Simulation summary

Q: What does DFT-HSE06 give for Ag3AuIn8 (space group I4/m) (remark: doubtful)?
A: The density of electronic states g(E) within roughly 0.4 eV on either side of the Fermi level is 0.312 states/eV per atom.

Task: estimate the DFT-r2SCAN result for Mn2IrCo2PdGa2 (space group Fmm2).
Answer: density of electronic states g(E) within roughly 0.4 eV on either side of the Fermi level 0.407 states/eV per atom, electron spin polarization in an energy window around EF 6.71 %, maximum site-projected spin moment 3.761 Bohr magnetons and total energy with respect to the P-4m2-ordered phase 38.76 meV atom⁻¹

Q: What does SCAN+rVV10 give for Cs2KRuC6N6 (space group Fm-3m)?
A: The density of electronic states g(E) within roughly 0.4 eV on either side of the Fermi level is 0.278 states/eV per atom, the electron spin polarization in an energy window around EF is -87.28 % and the maximum site-projected spin moment is 0.704 Bohr magnetons.

Q: What does DFT-r2SCAN give for NpSi3 (space group P4/mmm)?
A: The density of electronic states g(E) within roughly 0.4 eV on either side of the Fermi level is 0.674 states/eV per atom and the maximum site-projected spin moment is 2.925 Bohr magnetons.

Task: estimate the M11-L result for Mg4TeSeS10 (space group P-1) (at 3 GPa).
Answer: density of electronic states g(E) within roughly 0.4 eV on either side of the Fermi level 0.227 states/eV per atom

Q: What does r2SCAN+D3(BJ) give for SbAl4BAs6 (space group P3m1)?
A: The density of electronic states g(E) within roughly 0.4 eV on either side of the Fermi level is 0.315 states/eV per atom.

Task: estimate the AM05 result for Zr8SiC3 (space group R-3m) (at 12 GPa).
Answer: density of electronic states g(E) within roughly 0.4 eV on either side of the Fermi level 0.563 states/eV per atom

Q: What does DFT-PBEsol give for YRu3AlSn (space group P63/mmc) (+3.6% biaxial strain in the (0001) plane, other dimensions held)?
A: The density of electronic states g(E) within roughly 0.4 eV on either side of the Fermi level is 1.183 states/eV per atom, the strain energy per atom is 44.45 meV atom⁻¹ and the mean in-plane stress σ∥ (positive = tensile) is 10.22 GPa.

Task: estimate the DFT-PBEsol result for nickel monosilicide (space group Pmmn).
Answer: density of electronic states g(E) within roughly 0.4 eV on either side of the Fermi level 0.281 states/eV per atom

Task: estimate the EV93 result for Ti7In4 (space group R-3m).
Answer: density of electronic states g(E) within roughly 0.4 eV on either side of the Fermi level 1.241 states/eV per atom, electron spin polarization in an energy window around EF -8.16 % and maximum site-projected spin moment 0.368 Bohr magnetons

Task: estimate the HSE12 result for Fe6In2SnPb3 (space group Imm2) (at 3 GPa) (remark: not the ground state).
Answer: density of electronic states g(E) within roughly 0.4 eV on either side of the Fermi level 0.299 states/eV per atom, electron spin polarization in an energy window around EF -12.14 % and maximum site-projected spin moment 3.019 Bohr magnetons

Q: What does DFT-PBEsol give for Ba5V5O14 (space group P-3m1) (+1% biaxial strain in the (0001) plane)?
A: The density of electronic states g(E) within roughly 0.4 eV on either side of the Fermi level is 0.398 states/eV per atom, the electron spin polarization in an energy window around EF is 51.08 % and the maximum site-projected spin moment is 1.121 Bohr magnetons.

Task: estimate the rVV10 result for Sn4SSe6Te (space group P3m1).
Answer: density of electronic states g(E) within roughly 0.4 eV on either side of the Fermi level 0.246 states/eV per atom

Task: estimate the DFT-r2SCAN result for CrRhNi6 (space group P4/mmm).
Answer: density of electronic states g(E) within roughly 0.4 eV on either side of the Fermi level 1.162 states/eV per atom, electron spin polarization in an energy window around EF -40.23 % and maximum site-projected spin moment 2.984 Bohr magnetons

Q: What does OFR2 give for Sr5Pt2Sn (space group I4/mcm)?
A: The density of electronic states g(E) within roughly 0.4 eV on either side of the Fermi level is 0.566 states/eV per atom.

Q: What does DFT-PBEsol give for MnIr4Ge6 (space group I-42m) (on the lattice of MnCo4Ge6)?
A: The density of electronic states g(E) within roughly 0.4 eV on either side of the Fermi level is 0.268 states/eV per atom, the electron spin polarization in an energy window around EF is -25.66 %, the Hill shear modulus is 79.69 GPa, the VRH-averaged elastic modulus E is 223.2 GPa, the elastic constant C11 is 524.8 GPa and the elastic constant C12 is 320.8 GPa.

Q: What does DFT-HSE06 give for Nb2InSn3 (space group Fdd2)?
A: The density of electronic states g(E) within roughly 0.4 eV on either side of the Fermi level is 0.365 states/eV per atom.

Task: estimate the vdW-DF result for Nb4CoPt3Si4 (space group Pm) (on the lattice of Nb4CoPt3Ge4).
Answer: density of electronic states g(E) within roughly 0.4 eV on either side of the Fermi level 0.622 states/eV per atom

Q: What does SOGGA11 give for NbSn2 (space group Fddd) (-0.8% biaxial strain in the (001) plane)?
A: The density of electronic states g(E) within roughly 0.4 eV on either side of the Fermi level is 0.531 states/eV per atom.

Q: What does DFT-PBEsol give for In6PN2Sb3 (space group Cm)?
A: The density of electronic states g(E) within roughly 0.4 eV on either side of the Fermi level is 0.229 states/eV per atom.

Q: What does WC give for Ga2AlTe4 (space group Fmm2)?
A: The density of electronic states g(E) within roughly 0.4 eV on either side of the Fermi level is 0.224 states/eV per atom.

Q: What does SG4 give for V9MoW (space group Cm)?
A: The density of electronic states g(E) within roughly 0.4 eV on either side of the Fermi level is 1.362 states/eV per atom.

Task: estimate the DFT-r2SCAN result for TiMoSi6C8 (space group R3m) (at 15 GPa).
Answer: density of electronic states g(E) within roughly 0.4 eV on either side of the Fermi level 0.130 states/eV per atom

Q: What does DFT-r2SCAN give for CrPd2Ni (space group I-4m2)?
A: The density of electronic states g(E) within roughly 0.4 eV on either side of the Fermi level is 1.107 states/eV per atom, the electron spin polarization in an energy window around EF is -19.16 % and the maximum site-projected spin moment is 3.357 Bohr magnetons.

Q: What does HSE12s give for YRu4Si6 (space group I-42m)?
A: The density of electronic states g(E) within roughly 0.4 eV on either side of the Fermi level is 0.313 states/eV per atom.

Task: estimate the OFR2 result for Pd5AuAgIn5 (space group Cm) (+1% biaxial strain in the (100) plane).
Answer: density of electronic states g(E) within roughly 0.4 eV on either side of the Fermi level 0.393 states/eV per atom

Q: What does DFT-r2SCAN give for Mo2RuNiSi2 (space group Ima2)?
A: The density of electronic states g(E) within roughly 0.4 eV on either side of the Fermi level is 0.857 states/eV per atom and the total energy with respect to the R3m-ordered phase is 5.957 meV atom⁻¹.

Q: What does GFN1-xTB (tight binding) give for Nb2MoReSe8 (space group P3m1) (-2% biaxial strain in the (0001) plane) (remark: doubtful: it relaxed to a cell whose proportions differ from the given one's by over 8%)?
A: The density of electronic states g(E) within roughly 0.4 eV on either side of the Fermi level is 0.757 states/eV per atom, the strain energy per atom is 5.187 meV atom⁻¹ and the mean in-plane stress σ∥ (positive = tensile) is -2.293 GPa.

Task: estimate the PBEsol+SOC result for uranium dodecaboride (space group Fm-3m).
Answer: density of electronic states g(E) within roughly 0.4 eV on either side of the Fermi level 0.332 states/eV per atom

Q: What does DFT-PBEsol give for NpNi2Si2 (space group I4/mmm) (+2.25% biaxial strain in the (110) plane, other dimensions held)?
A: The density of electronic states g(E) within roughly 0.4 eV on either side of the Fermi level is 1.734 states/eV per atom.

Q: What does DFT-r2SCAN give for NbMo2SiC4 (space group P3m1) (P3m1 order with 10% unlike pairs)?
A: The density of electronic states g(E) within roughly 0.4 eV on either side of the Fermi level is 0.499 states/eV per atom and the total energy with respect to the P3m1 configuration with 20% unlike-atom pairs is 10.79 meV atom⁻¹.

Task: estimate the WC result for FeGa (space group Pm-3m).
Answer: density of electronic states g(E) within roughly 0.4 eV on either side of the Fermi level 1.089 states/eV per atom, electron spin polarization in an energy window around EF -63.25 % and maximum site-projected spin moment 0.771 Bohr magnetons